Within optB86b-vdW, monoclinic H5O2Cl (P2/m, #10) is found to have a net moment of 0.00 μB/atom. Within r2SCAN, orthorhombic intermetallic VPt2 (Cmcm, #63) is found to have a net moment of 0.00 μB/atom.